DFT results

crystal & space group & system & method & remark & Te 3d core-level binding energy shift from the defect-free crystal [eV] \\
\hline
zinc-blende CdTe & F-43m & In on Cd's site, charge +1, atom: Te with 1 In at 2.83 Å and 3 Cd at 2.89 Å, 2.8 Å from the defect & HSE06 ΔSCF on r²SCAN geometries & such values missed their lab check, which had only other elements & 0.56 \\